First-principles data

MgCu3Ga2 (space group P63/mmc) was studied in PET-OMat-S (machine-learned potential), where its ΔEf equals -0.1 eV/atom.